Calculated properties

Cd3MgSe3Te (P3m1); r2SCAN-L; mean atomic volume 30 Å^3/atom
ordered Ba0.75Ca0.25Te (Cmmm); PET-MAD-S 1.6+D3(BJ) (machine-learned potential); mean atomic volume 40 Å^3/atom
BaPtWO6 (P312); LDA; formation enthalpy -2.1 eV/atom
In2As2STe5 (R3m); r²SCAN (remark: doubtful: it includes the strain energy of another functional's geometry); formation enthalpy -0.2 eV/atom
YLa (P-3m1); HSE; incompressibility 31 GPa
ZrNiCdAl (P-6m2); GGA-PBEsol; elastic stiffness c33 219.1 GPa; elastic stiffness c44 61.68 GPa; Poisson's ratio (Voigt–Reuss–Hill average) 0.298; isotropic aggregate VP 5.332 km s⁻¹; isotropic aggregate VS 2.862 km s⁻¹; ΘD (elastic) 370.8 K
ZrNiGe2 (P4/nmm); GGA-PBEsol (remark: without LO-TO splitting); ω_max(Γ) 272 cm⁻¹
MgCuAl (Imma), at 10 GPa; optB88-vdW; near-Fermi-level density of states (DOS, window half-width ≈ 0.2 eV) 0.214 states/eV per atom
In4Al2N3Sb3 (P3m1); GGA-PBEsol; mean atomic volume 22 Å^3/atom
Pd4Te (P-421c); r2SCAN+SOC; mean atomic volume 17 Å^3/atom
Pd5AuAg2 (P2/m); EAM (force field); incompressibility 158 GPa
AcInSe2 (R-3m); PET-OMat-S (machine-learned potential) (remark: without LO-TO splitting); ω_max(Γ) 132 cm⁻¹